Computed values

Formula  Symmetry  Method  Remark  ΔHf [eV atom⁻¹]
hexagonal YInO3  P6_3cm  optB88-vdW  doubtful: it includes the strain energy of another functional's geometry  -2.87
tetragonal Mg2AgInSe4  I-42m  optB88-vdW  -  -0.87
hexagonal KBaMo6Te6  P-6  optB86b-vdW  doubtful: it includes the strain energy of another functional's geometry  -0.55
tetragonal Sr2La6Li3Mg  I4mm  DFT-r2SCAN  -  0.10
cubic Sr2UNiO6  Fm-3m  DFT-HSE06  -  -2.86
tetragonal HfWO4  I4_1md  MS-PBEl  doubtful: it includes the strain energy of another functional's geometry  -2.42
tetragonal BeOsSi  I4mm  TPSS  doubtful: it includes the strain energy of another functional's geometry  -0.52
Mg2STe  I-42d  PET-OMAD-S (machine-learned potential)  -  -1.10
tetragonal Cs2NiBrCl5  I4mm  DFT-PBEsol  -  -1.23
monoclinic Cs4Ac3YTe8  C2/m  MACE-MPA-0 (machine-learned potential)  -  -1.50
Y5MoWS12  C2  PET-OMat-S (machine-learned potential)  -  -1.52
orthorhombic Ti3NbCo4Cu2  Amm2  DFT-r2SCAN  -  -0.11
tetragonal HfSc7As4  I-42m  DFT-PBEsol  -  -1.00
orthorhombic Nb2CN  Cmc2_1  DFT-PBEsol  -  -0.80
tetragonal ZrTiPd  P4/mmm  DFT (LDA)  doubtful: it includes the strain energy of another functional's geometry  -0.45
hexagonal CaYPt4In2  P-6m2  BEEF-vdW  doubtful: it includes the strain energy of another functional's geometry  -0.81